First-principles data

PBEsol run on Mo2HfVN4 (space group R3m) finished: calculated bandgap energy = 0.00 eV
r²SCAN+SOC run on Hf2SnO (space group Fdd2), under an applied pressure of 2 GPa finished: mean density of states in a window of roughly ±0.2 eV centred on E_F = 0.235 states/eV per atom